formula, system, functional, remark, result
Ta3N5 (amorphous), "reaction Ta-N + H2 → Ta-H + H-N of one molecule with one Ta-N bond, site: 2.01 Å Ta–N bond (typical), attacked Ta CN 6 (N), leaving N with 4 Ta neighbours at 87°, 94° and 152° to the bond, empty glass before the molecule comes", r2SCAN+rVV10, a learned potential made the glass, Bader charge on the attacked Ta atom 2.51 e; Bader effective charge of the departing N atom -1.52 e
Ta2O5 (amorphous), "reaction Ta-O + HCl → Ta-Cl + H-O of one molecule with one Ta-O bond, single representative site in the absence of the molecule, bond length 1.93 Å, bond angle 135° at O, nearest neighbors 5 O for the attacked Ta and 2 Ta for the leaving O", r2SCAN+rVV10, a learned potential made the glass, Bader charge on the attacked Ta atom 2.91 e; Bader effective charge of the departing O atom -1.18 e